DFT results

baddeleyite-type HfO₂, scandium dopant on a hafnium site adjacent to a silicon dopant on a hafnium site, charge 0, spin 1/2, about C1 symmetry, nucleus: Hf with 7 O at 2.02 to 2.33 Å, 3.54 Å from the atom with the most spin / DD-PBE0 on HSE06 geometries (remark: a lower, rearranged state exists) / atomic spin population (Voronoi partitioning): -0.001 electrons